Computed values

1. Zr3Co8Al (space group R3m): r2SCAN E_f -0.25 eV atom⁻¹